Simulation summary

Calculations on Ga2O3 (Pbcn) (ε_[001] = -1%, uniaxial) with DD-r2SCANH yield a calculated direct band gap of 5.668 eV. Measurements on unstrained Ga2O3 (β, C2/m) find a smallest direct gap of 4.9 eV (ARPES). Calculations on In6P2AsSb3 (P3m1) with HISS (remark: doubtful: the gap is so narrow that the bands may be inverted) yield a me* of 0.05 m_0.